Compound, Space group, System, Theory, Remark, Result
α-alumina, -, "Hf-on-Al substitution neighboring a Ca-on-Al substitution (Hf_Al–Ca_Al), most stable geometry for each charge state", HSE, not checked against measurements, "relaxation volume (charge state -1, electron reservoir at the VBM) 24.4 Å³; relaxation volume of the defect with charge -1, electron chemical potential at the CBM 16.2 Å³"
uncovered (110) face of molybdenum, -, "band of the C-C stretch of CH3 bonded to C (2 modes per cell) at the reacting site after the step ZnEt2 → ZnEt* + Et*, cell area 1.1 nm²", r2SCAN+rVV10, the product may have lower forms, average bond length for the stretching mode 1.523 Å; axial component of the bond's Cartesian interatomic force constant 17.5 eV/Å²
4H-SiC, P63mc, "Sc on Si's site next to interstitial O, 4H polytype, charge +1, C1 but nearly Cs symmetry, local vibrational mode: the highest of 2, mainly a stretch of C-O", HSE06 at r2SCAN's lattice, the ground state's spin is unsure, harmonic frequency ω 1259 cm^-1
gas-phase dissociative ionization e⁻ + ScH(tBu)2 → ScH(tBu) + tBu⁺ + 2 e⁻, -, -, B2GP-PLYP-D3(BJ)//ωB97X-D3(BJ), not checked against measurements, thermochemical threshold at 0 K 9.37 eV
clean Ni(111) single-crystal surface, -, "ordered monolayer of the phosphonic acid C12H24F3O3P (R-PO(OH)2 → RPO3H* + ½ H2, R = 12,12,12-trifluorododecyl), surface density 3.85 molecules per nm², 1 in each cell", r2SCAN+rVV10 on rev-vdW-DF2 geometries, not checked against measurements; uncertain by about 0.2 μB, m_spin(coated FM slab) − m_spin(uncoated FM slab) 0.2 μB per molecule
perovskite CaTiO3 with 1 In for Ti and 1 Ta for Ti in 8 formula units, -, "lowest arrangement found, stress-free, space group P1", HSE06 on r2SCAN+rVV10 geometries, not checked against measurements, calculated energy gap 3.77 eV
amorphous indium-zinc oxide (1:5 In:Zn), -, "Zn atom (bonded to 3 O at 1.86 to 1.94 Å), undefected host, quenched structure no. 6", r2SCAN with semicore states, such values missed their lab check; a learned potential made the glass, ⁶⁷Zn C_Q 52.9 MHz
monoclinic hafnium oxide, -, "In-on-Hf substitution neighboring an In-on-Hf substitution (In_Hf–In_Hf), charge 0, atom: In with 6 O at 2.08 to 2.31 Å, part of the defect", r2SCAN ΔSCF, "such values missed their lab check, which had only other elements", ΔE_B(In 3d) relative to In_Hf (q = -1) 0.47 eV; initial-state contribution to the In 3d core-level shift relative to substitutional In on the Hf site in charge state -1 0.50 eV; final-state component of the In 3d CLS (vs. In_Hf with q = -1) -0.03 eV
a free-standing (101) film of 6 cation layers cut from tetragonal (P42/nmc) Hf0.5Zr0.5O2, -, "indexed on a 3.6 × 3.6 × 5.2 Å cell, Hf and Zr in alternate planes, with 2 H2O taken up on each face, doped with 1 Ti for Hf per 45 Å² cell, dopants in the second cation layer at the face with the higher vacuum level before doping", LDA on r2SCAN+rVV10 geometries, the same calculation in r2SCAN+rVV10 missed its lab check; the doped film is only metastable with the dopants in the middle, ΔE_seg(Ti) referenced to the slab centre (favourable if < 0) -0.089 eV per Ti
amorphous In-Ga-Zn oxide (In:Ga:Zn = 1:3:6), -, "O atom (neighbours Ga at 1.83 Å (which has 4 O), Zn at 1.85 Å (3 O), Zn at 2.01 Å (4 O); 2.59 Å from the defect) at an O vacancy (charge 0; the missing O was bonded to 2 Ga and 1 Zn; nearest metals Ga at 1.5 Å, Ga at 1.6 Å, Zn at 2.4 Å, Ga at 3.3 Å and Zn at 3.5 Å)", r2SCAN ΔSCF, not checked against measurements; a learned potential made the glass, "E_B(O 1s) − ⟨E_B(O 1s, defect-free film)⟩ 0.02 eV"
alpha-cristobalite SiO2 (101) surface carrying 4.9 × 10¹⁴ single silanols/cm², -, "band of the bend of OH bonded to Hf (mixed with the torsion of OH bonded to Si; one mode per cell) at the reacting site after the step Hf-O-H* + ZrCl4 → Hf-O-ZrCl3* + HCl (earlier: HfCl4 binds at O-H and loses Cl as HCl, then H2O replaces the grafted group's Cl with OH, releasing HCl (three times)), cell area 1.6 nm²", GGA-PBEsol, not checked against measurements; the product may have lower forms, out-of-plane IR intensity per cell 8.7 km/mol
bixbyite scandium oxide, -, N interstitial (N_i), G₀W₀@r2SCAN + r2SCAN relaxation energies, a lower state may be missing; a charge may not be stable; the host's gap may be too narrow; not converged with the cell's size; not checked against measurements, (2+/+) charge transition level above the VBM 2.06 eV